Simulation summary

* C₈H₃₂N₄O₁₆P₄ (I4̄), under 2 GPa pressure: DFT (r2SCAN) (remark: doubtful) hole mass (harmonic mean over directions) 6.879 m_e
* Rb₃KCu₂P₂ (Pm): BEEF-vdW (remark: doubtful) hole mass (harmonic mean over directions) 2.089 m_e
* Zn₂MoO₄ (C2/c), +1.2% [010] uniaxial strain: WC hole mass (harmonic mean over directions) 0.322 m_e
* C₈H₆N₂O₂Se₄ (P1̄), ε_biax = -0.8% in the (100) plane: rev-vdW-DF2 hole mass (harmonic mean over directions) 0.489 m_e
* BiPSe₃ (P2₁/m): DFT (r2SCAN) hole mass (harmonic mean over directions) 0.269 m_e
* Cd₂MgZn₃S₆ (Pm): DFT (r2SCAN) hole mass (harmonic mean over directions) 0.536 m_e
* HfSnO₄ (P4/nmm): LAK hole mass (harmonic mean over directions) 0.943 m_e
* B₅AlN₄P₂ (R3): AM05 hole mass (harmonic mean over directions) 0.822 m_e
* TaMnCoAl (F4̄3m): DFT (r2SCAN) hole mass (harmonic mean over directions) 0.673 m_e
* Sr₂ScTaO₆ (P4/mmm): mBJ (remark: doubtful) hole mass (harmonic mean over directions) 1.652 m_e
* Li₂CaPbCl₆ (R3), +3% [0001] uniaxial strain: DFT (PBEsol) (remark: doubtful) hole mass (harmonic mean over directions) 2.365 m_e
* GeSi13 (Cm), -1.6% uniaxial strain along [010]: DFT (PBEsol) (remark: doubtful: the gap is so narrow that the bands may be inverted) hole mass (harmonic mean over directions) 0.213 m_e